Within DFT (r2SCAN), a Zn atom (neighbours O at 1.90, 1.94, 2.03 and 2.04 Å; nearest metal In at 2.87 Å; 4.36 Å from the defect) at an O vacancy holding two H (charge +1; as two H on metals; the missing O was bonded to 2 In and 1 Ga; nearest metals Ga at 1.7 Å, In at 2.0 Å, In at 2.4 Å, Ga at 3.3 Å and Zn at 3.9 Å) in InGaZnO4 (amorphous, low density, 4.75 g/cm³) (remark: a learned potential made the glass; the structure isn't a minimum in HSE06; the isotropic part lacks core polarization; this form is never the stable one in HSE06) is found to have an isotropic ⁶⁷Zn hyperfine coupling constant of 11.8 MHz, a ⁶⁷Zn hyperfine coupling Axx (smallest-magnitude principal value) of 10.7 MHz, a ⁶⁷Zn hyperfine principal value (intermediate in magnitude) of 10.9 MHz and a largest-magnitude principal component of the zinc-67 hyperfine interaction of 13.8 MHz.

Within PBE0-D3(BJ)//ωB97X-D3(BJ), the electron-attachment-induced cleavage of vapor-phase P2H4 into neutral PH2PH and the atomic hydrogen anion (parent molecule: diphosphane) (remark: not checked against measurements) is found to have a thermochemical onset at 0 K of 2.60 eV.

Within DFT (r2SCAN), interfacial In in the Cu(111)/N-TiN(111) coincidence interface (N-terminated TiN) (0.66 nm² of interface per solute atom, surface cell ratio 4:3, relative rotation 30°, residual TiN strain -2.4% / -2.4%) (remark: not checked against measurements; an idealized interface, with no sites tried inside the TiN) is found to have a free-surface segregation energy of a solute from a substitutional site in bulk Cu to the Cu fracture surface (negative if bound) of -1.23 eV.

Within hybrid DFT (HSE06), N on Si's site next to Sn on Si's site in diamond cubic Si in Fd-3m (charge 0, spin 1/2, about C3v symmetry, nucleus: Si with 4 Si at 2.34 to 2.36 Å, 3.94 Å from the atom with the most spin, mean of 3 alike) is found to have a net spin within the atom's Voronoi cell of 0.026 electrons, a local s-channel spin population (PAW-sphere projection) of 0.002 electrons, a Np↑ − Np↓ in the atom's PAW sphere of 0.005 electrons and a Nd↑ − Nd↓ in the atom's PAW sphere of 0.002 electrons.

one Au atom on free-standing monolayer h-BN with a single B vacancy (at the transition state for passing through) was studied in r2SCAN+rVV10, where its distance from the sheet's mid-plane equals 0.72 Å, its Bader charge of Au equals 0.81 e, its atomic moment of gold by Hirshfeld analysis equals 0.00 Bohr magnetons, its total spin moment M_tot equals 0 Bohr magnetons, its nearest-neighbour Au–N distance equals 1.93 Å and its energy penalty for distorting the sheet equals 1.31 eV.

The removal of one surface atom as AlCl3(g) on AlN(10-10), with one OH on each top Al and one H on each top N, after adsorbing 6.5 HCl per nm² (0.93 nm² supercell) was studied in HSE06//r2SCAN+rVV10 (remark: not checked against measurements; a rebuilt layer, which a real surface needn't reach; an upper bound; the starting surface has a lower form), where its ΔE_rem (minimum over sites found, any ligands supplied by the surface) equals 4.72 eV.

An In atom (bonded to 6 O; 3.64 Å from the defect) at an O vacancy holding one H (charge +1; as H on metal; the missing O was bonded to 1 Ga and 2 Zn; nearest metals Zn at 1.9 Å, Ga at 1.9 Å, Zn at 2.3 Å, Zn at 3.5 Å and In at 3.6 Å) in amorphous multicomponent oxide with In, Ga and Zn cations in a mole ratio of 1:1:4 was studied in LAK on r2SCAN geometries (remark: such values missed their lab check, which had only other elements; a learned potential made the glass), where its ¹¹⁵In quadrupolar coupling constant C_Q equals -153 MHz.

Within r2SCAN with HSE06 band edges, Mn at an interstitial site in rutile stannic oxide (remark: a lower state may be missing; an unsure finite-size correction; such peaks were too low in GaN) is found to have a luminescence band maximum for radiative capture of an electron by the defect with charge +4 of 0.72 eV.

An O vacancy defect in bixbyite indium sesquioxide in Ia-3 (charge +1, spin 1/2, about C1 symmetry, nucleus: O with 4 In at 2.15 to 2.28 Å, 2.15 Å from the atom with the most spin) was studied in hybrid DFT (HSE06) (remark: probably depends on the cell's size), where its isotropic ¹⁷O hyperfine constant A_iso equals -72.6 MHz, its axial component of the ¹⁷O hyperfine tensor, (A∥ − A_iso)/2 equals -5.58 MHz, its net spin within the atom's Voronoi cell equals 0.049 electrons, its local s-channel spin population (PAW-sphere projection) equals 0.008 electrons and its Np↑ − Np↓ in the atom's PAW sphere equals 0.024 electrons.

the aqueous cleavage of the Ge-Cl bond of Ge(OH)3-Cl by H2O2 (keeping its O-O bond) (plus 3 explicit H2O, etchant conc. 1 M, proceeding associatively) was studied in ωB97M-V/SMD//B3LYP-D4 (remark: this method missed its lab check), where its ΔG‡ at 25 °C (maximum rise in G from the reactants or any prior minimum) equals 51.4 kJ mol⁻¹, its decadic logarithm of the Eyring–Polanyi rate per bond in s⁻¹ at 25 °C with etchant at 1 mol dm⁻³ equals 3.8 and its common logarithm of the per-bond second-order rate constant k2 in L mol⁻¹ s⁻¹ (Eyring theory, 25 °C, infinite dilution) equals 3.8.

Within r2SCAN+rVV10//rev-vdW-DF2, the elementary step BH2OH* + * → BH2* + OH* on Ru(0001) (remark: the same calculation in rev-vdW-DF2 missed its lab check) is found to have a forward barrier Ea,fwd, referenced to the adsorbed reactant of 1.46 eV and an apparent activation barrier, referenced to the gas-phase reactant of -1.05 eV.

the polar o-phase of HfO2 (Pca2₁) (ε_biax = -3%, (111) film, monodomain, axes: 1 long, 3 along P (P = 0 in fluorite)) was studied in DFT (LDA) (remark: not checked against measurements), where its elastic constant C44 equals 100 GPa, its elastic constant C55 equals 114 GPa and its elastic constant C66 equals 158 GPa.

An O atom (bonded to 4 Zn; 3.57 Å from the defect) at an O vacancy holding one H (charge -1; as H on metal; the missing O was bonded to 2 In and 2 Zn; nearest metals In at 1.7 Å, Zn at 1.9 Å, Zn at 2.0 Å, Zn at 2.6 Å and Zn at 3.3 Å) in amorphous multicomponent oxide with In, Ga and Zn cations in a mole ratio of 1:1:2 was studied in LAK on r2SCAN geometries (remark: such values missed their lab check; a learned potential made the glass; it may ionize in a larger cell; metals trap two of the electrons, and in HSE06 such forms are almost never as stable as charge +1; includes a lasting rearrangement of the glass), where its C_Q (e²qQ/h) of ¹⁷O equals 3.38 MHz.

Si–H cleavage of SiHF2-H by F⁻ (in water) (plus 3 explicit H2O, etchant conc. 1 M, proceeding associatively) was studied in ωB97M-V/C-PCM//B3LYP-D4 (remark: this method missed its lab check), where its ΔG of the reactant complex vs. separated reactants (25 °C) equals 30.4 kJ mol⁻¹, its Gibbs free energy of the intermediate (adduct) relative to the separated reactants at 25 °C equals -24.0 kJ mol⁻¹, its Gibbs energy of the second transition state relative to the separated reactants (Si-O forms, Si-H breaks and 3 H transfers, 25 °C) equals 72.5 kJ/mol and its Gibbs free energy of the product complex relative to the separated reactants at 25 °C equals -121.2 kJ mol⁻¹.

Disorder due to antisite defects in niobium disilicide in P6222 (chemical long-range order 0.90 on a scale from 0 for random to 1 for ordered) was studied in DFT-PBEsol, where its g(EF), electronic density of states per atom at the Fermi level equals 0.38 states/(eV atom) and its total energy per atom referenced to the perfect lattice equals 0.129 eV per atom.

A Ga atom (with a share of the trapped electrons; neighbours O at 1.86, 1.91 and 1.91 Å; nearest metal Ga at 2.57 Å; 1.65 Å from the defect) at an O vacancy (charge 0; the missing O was bonded to 2 Ga and 1 Zn; nearest metals Ga at 1.4 Å, Ga at 1.7 Å, Zn at 2.0 Å, Zn at 3.0 Å and In at 3.2 Å) in amorphous In-Ga-Zn oxide (In:Ga:Zn = 2:1:2) was studied in HSE06 on r2SCAN geometries (remark: such values missed their lab check; a learned potential made the glass), where its ⁷¹Ga NMR quadrupolar coupling parameter C_Q equals 14.1 MHz and its electric field gradient asymmetry parameter equals 0.62.

Sb incorporated on the Si sublattice in beta-trisilicon tetranitride (charge -1, atom: N with 2 Si at 1.62 Å, 1.8 Å from the defect) was studied in HSE06 ΔSCF on r2SCAN geometries (remark: such values missed their lab check), where its N 1s binding energy shift with respect to the corresponding site in the pristine bulk equals -3.09 eV and its N 1s core-level binding energy shift relative to the average over N sites in the perfect crystal equals -3.40 eV.

Within DFT (r2SCAN), a free-standing [001] nanowire (d = 0.48 nm) of dimolybdenum nitride in I41/amd (12 atoms per unit cell, composition Mo8N4) (remark: this method missed its lab check on elements' work functions; magnetic here, unlike the bulk, perhaps spuriously) is found to have a work function Φ of 3.47 eV.

Within DFT (r2SCAN), rock salt Al0.67Sc0.33N with compensating vacancies on 2.08% of the cation sites and compensating vacancies on 2.08% of the N sites (cell and ions relaxed to zero stress, single Al31Sc16N47 SQS cell) (remark: the same calculation in r2SCAN+rVV10 missed its lab check) is found to have a relative energy (wurtzite phase = 0) of 103.9 meV per formula unit.

Within hybrid DFT (HSE06), monoclinic (P21/c) ZrO2 with Gd on 6.25% of the cation sites, Sc on 6.25% of the cation sites and compensating vacancies on 3.12% of the O sites (stress-free, one quasi-random Zr28Gd2Sc2O62 cell) (remark: not checked against measurements; 4f levels left out) is found to have a calculated energy gap (counting any defect levels) of 5.31 eV.

An O atom (neighbours Zn at 1.89 Å (which has 4 O), In at 2.05 Å (4 O), In at 2.08 Å (5 O); 3.48 Å from the defect) at interstitial H (charge -1; as H on metal; nearest metals Zn at 1.7 Å, In at 2.0 Å, Ga at 2.9 Å, Zn at 2.9 Å and Zn at 3.2 Å) in amorphous multicomponent oxide with In, Ga and Zn cations in a mole ratio of 3:1:2 was studied in DFT (r2SCAN) (remark: such values missed their lab check; a learned potential made the glass; usually not the lowest form at this charge), where its C_Q (e²qQ/h) of ¹⁷O equals 6.33 MHz and its electric field gradient asymmetry parameter equals 0.15.

anatase TiO2(001) bearing 4.7 terminal OH groups per nm², after uptake of 1.6 HCl per nm² (1.28 nm² supercell) was studied in r2SCAN+rVV10 (remark: from a provisional projection), where its mean ICOHP for H-O pairs where the added H binds to 1 O equals -9.06 eV and its mean H-O bond order (ICOBI) for added H bonded to 1 O equals 0.74.

Within DFT (r2SCAN), an O vacancy with added NH near the interface of amorphous Al2O3 on amorphous InGaZnO4 (0.7 Å into the amorphous InGaZnO4 from interface 2) (remark: one site in one model; the glass itself may hold the carrier; the passivant doesn't stay bonded at the defect; includes a wider rearrangement of the stack; the same calculation in HSE06 missed its lab check) is found to have a Fermi level above the amorphous InGaZnO4 VBM at which charge states +2 and 0 have equal formation energy of 0.46 eV.

Within B2GP-PLYP-D3(BJ)//ωB97X-D3(BJ), the gas-phase reaction e + CoBr(CO)3 → CO⁺ + CoBr(CO)2 + 2e (remark: not checked against measurements; a ground state's spin is unsure) is found to have a thermochemical onset at 0 K of 15.12 eV.